Calculated properties

r2SCAN+rVV10 predicts that Sn(100) on RuB2(110) (ruthenium diboride structure) has a W<sub>sep</sub> of 1.79 J/m², a min(W<sub>sep</sub>, 2γ_metal) of 1.19 J/m², an equilibrium contact angle of 0 ° and an interface distance d<sub>int</sub> of 2.24 Å. r2SCAN+rVV10 with HSE06 band edges predicts that P4/mmm FeNi(001)/I4<sub>1</sub>/a SrWO<sub>4</sub>(001) (remark: this method failed a lab check: a barrier's change between two metals on one substrate) has an electron Schottky barrier of 1.66 eV and a hole Schottky barrier of 4.29 eV. r2SCAN with HSE06 band edges gives V3Rh on 3C-SiC(001) (remark: this method failed its lab check) an electron Schottky barrier of 0.48 eV and a hole Schottky barrier of 1.74 eV. r2SCAN+rVV10 gives Pd(111) on KTaO3(110) (cubic perovskite structure) (remark: this method failed a lab check: a work of adhesion's change between two substrates) a W<sub>sep</sub> of 0.90 J/m², a min(W<sub>sep</sub>, 2γ_metal) of 0.90 J/m² and an equilibrium contact angle of 122 °. r2SCAN+rVV10 with HSE06 band edges predicts that I4/mmm VNi<sub>3</sub>(001)/P2<sub>1</sub>3 ZrOS(100) (remark: this method failed a lab check: a barrier's change between two metals on one substrate) has an electron Schottky barrier of 0.85 eV and a hole Schottky barrier of 2.63 eV. r2SCAN+rVV10 predicts that Cmc2<sub>1</sub> Gd<sub>3</sub>GaO<sub>6</sub>(110)/P-3m1 CaMg<sub>2</sub>Sb<sub>2</sub>(10-11) has a W<sub>sep</sub> of 1.09 J/m², a closest atomic contact across the interface of 1.95 Å and an interface dipole (ID) of -1.26 eV. r2SCAN+rVV10 gives a Fd-3m Ge(110)/I-42d AgInS<sub>2</sub>(110) junction (remark: not checked against measurements) a band offset VBM(Ge) − VBM(AgInS<sub>2</sub>) of 1.15 eV and a band offset CBM(Ge) − CBM(AgInS<sub>2</sub>) of 0.72 eV. r2SCAN+rVV10 with HSE06 band edges gives F-43m SiC(110) on R-3 BiI3(01-12) a band offset VBM(SiC) − VBM(BiI<sub>3</sub>) of -0.41 eV. HSE06 with spin–orbit coupling gives the junction between Al<sub>0.25</sub>Ga<sub>0.75</sub>As and Al<sub>0.6875</sub>Ga<sub>0.3125</sub>As on GaAs(001) a band offset CBM(Al<sub>0.6875</sub>Ga<sub>0.3125</sub>As) − CBM(Al<sub>0.25</sub>Ga<sub>0.75</sub>As) of 0.078 eV, a band offset VBM(Al<sub>0.25</sub>Ga<sub>0.75</sub>As) − VBM(Al<sub>0.6875</sub>Ga<sub>0.3125</sub>As) of 0.253 eV, a calculated E<sub>g</sub>(Al<sub>0.25</sub>Ga<sub>0.75</sub>As) of 1.623 eV and a calculated E<sub>g</sub>(Al<sub>0.6875</sub>Ga<sub>0.3125</sub>As) of 1.954 eV. r2SCAN meta-GGA gives AlN(0001) with a Ta<sub>3</sub>Sb overlayer an interface energy E<sub>int</sub> of 2.33 J/m². r2SCAN+rVV10 with dielectric-dependent hybrid r2SCAN band edges predicts that a F-43m ZnSe(110)/P-4m2 AlGaAs<sub>2</sub>(112) [zincblende (110)] junction, lattice match 2 (remark: not checked against measurements) has a band offset VBM(ZnSe) − VBM(AlGaAs<sub>2</sub>) of -0.88 eV and a band offset CBM(ZnSe) − CBM(AlGaAs<sub>2</sub>) of 0.01 eV. HSE06 with spin–orbit coupling gives the junction between Si<sub>0.90625</sub>Ge<sub>0.09375</sub> and Si<sub>0.125</sub>Ge<sub>0.875</sub> on Si(110) a band offset CBM(Si<sub>0.125</sub>Ge<sub>0.875</sub>) − CBM(Si<sub>0.90625</sub>Ge<sub>0.09375</sub>) of 0.109 eV, a band offset VBM(Si<sub>0.90625</sub>Ge<sub>0.09375</sub>) − VBM(Si<sub>0.125</sub>Ge<sub>0.875</sub>) of -0.820 eV, a calculated E<sub>g</sub>(Si<sub>0.90625</sub>Ge<sub>0.09375</sub>) of 1.039 eV and a calculated E<sub>g</sub>(Si<sub>0.125</sub>Ge<sub>0.875</sub>) of 0.328 eV. r2SCAN+rVV10 with HSE06 band edges gives a R-3c TeO<sub>3</sub>(01-12)/Pnma GeS(001) junction a band offset VBM(TeO<sub>3</sub>) − VBM(GeS) of -2.10 eV and a band offset CBM(TeO<sub>3</sub>) − CBM(GeS) of -0.64 eV. r2SCAN with HSE06 band edges predicts that diamond(001) with a V<sub>3</sub>Pd overlayer (remark: this method failed its lab check) has an electron Schottky barrier of 3.74 eV and a hole Schottky barrier of 1.56 eV. r2SCAN with hybrid band edges gives the interface between a-La<sub>0.9</sub>Ti<sub>0.1</sub>O<sub>1.55</sub> and 4H-SiC (remark: a learned potential made the glass; this method failed a lab check: barrier for electrons) a conduction band discontinuity (La<sub>0.9</sub>Ti<sub>0.1</sub>O<sub>1.55</sub> relative to 4H-SiC) of 0.043 eV. r2SCAN+rVV10 with HSE06 band edges gives a Fm-3m LiF(100)/C2/c Y<sub>2</sub>MoO<sub>6</sub>(100) junction a band offset VBM(LiF) − VBM(Y<sub>2</sub>MoO<sub>6</sub>) of -3.01 eV and a band offset CBM(LiF) − CBM(Y<sub>2</sub>MoO<sub>6</sub>) of 5.50 eV. HSE06 hybrid DFT gives B in place of Si at the interface of ScSi(010) on Si(001) (1.69×10¹⁴ per cm²) (remark: another sort of site lies lower; a nearly equal site gives another shift; a lone dopant may differ; an idealized interface; the same calculation in r2SCAN failed its lab check) an energy with respect to the main interfacial site when replacing Si in the silicon interior of 1.20 eV, an energy change on moving the impurity from the main interface site to a substitutional site in the third atomic layer of Si of 0.10 eV, an energy for Si-site substitution in the second atomic layer of Si with respect to the main interfacial site of 0.00 eV and an energy change on moving the impurity from the main interface site to the Si site in the bulk of ScSi of 1.42 eV. r2SCAN meta-GGA gives 6H-SiC(0001) with a TaGe<sub>2</sub> overlayer an interface energy E<sub>int</sub> of 2.32 J/m². r2SCAN with hybrid band edges predicts that the interface between a-Hf<sub>0.7</sub>Nb<sub>0.3</sub>O<sub>1.84</sub>N<sub>0.2</sub> and GaN (remark: a learned potential made the glass; this method failed a lab check: barrier for electrons) has a conduction band discontinuity (Hf<sub>0.7</sub>Nb<sub>0.3</sub>O<sub>1.84</sub>N<sub>0.2</sub> relative to GaN) of 0.959 eV. r2SCAN meta-GGA predicts that β-Ga<sub>2</sub>O<sub>3</sub>(001) with a RuGa overlayer has an interface energy E<sub>int</sub> of 1.09 J/m². r2SCAN+rVV10 with HSE06 band edges gives a R3m GeTe(11-20)/P6<sub>3</sub>/m Si<sub>3</sub>N<sub>4</sub>(11-20) junction a band offset VBM(GeTe) − VBM(Si<sub>3</sub>N<sub>4</sub>) of 3.04 eV and a band offset CBM(GeTe) − CBM(Si<sub>3</sub>N<sub>4</sub>) of -2.04 eV. r2SCAN+rVV10 with HSE06 band edges gives an I-42d ZnSnAs<sub>2</sub>(101)/P6<sub>3</sub>/m Si<sub>3</sub>N<sub>4</sub>(11-20) junction a band offset VBM(ZnSnAs<sub>2</sub>) − VBM(Si<sub>3</sub>N<sub>4</sub>) of 2.74 eV and a band offset CBM(ZnSnAs<sub>2</sub>) − CBM(Si<sub>3</sub>N<sub>4</sub>) of -2.40 eV. r2SCAN+rVV10 gives Fm-3m ScAs(100)/Pnma Sb<sub>2</sub>S<sub>3</sub>(100) (remark: this method failed a lab check: work of separation) a W<sub>sep</sub> of 0.49 J/m². HSE06 hybrid DFT gives Zn in place of Ga or In at the interface of In0.25Ga0.75N on GaN(0001) (2.85×10¹⁴ per cm²) an energy change on moving the impurity from the main interface site to the Ga site in the bulk of GaN of 0.13 eV, a ΔE vs. main interface site (Ga site, GaN atomic layer 1) of 0.06 eV, an energy for Ga-site substitution in the second In<sub>0.25</sub>Ga<sub>0.75</sub>N atomic layer with respect to the main interfacial site of 0.00 eV and an energy change on moving the impurity from the main interface site to the Ga site in the bulk of In<sub>0.25</sub>Ga<sub>0.75</sub>N of -0.03 eV.